Computed values

## tetragonal GeSi3 [P-4m2], neutral Ge antisite on the Si site (next to 4 Si), 32-site supercell
r2SCAN results
calculated max. energy gap near E_F: 0.584 eV
calculated gap between the highest occupied and lowest unoccupied levels: 0.584 eV

## tetragonal HfZrO4 [I41/a], neutral Zr-site vacancy, 24-site supercell
HSE06@PBE results
calculated max. energy gap near E_F: 5.265 eV
calculated gap between the highest occupied and lowest unoccupied levels: 5.265 eV